Sr3Al3Ge2TaO14 (P321), in the Sr3Ga3Ge2TaO14 lattice | DD-RSH-CAM | computed min. direct gap: 7.874 eV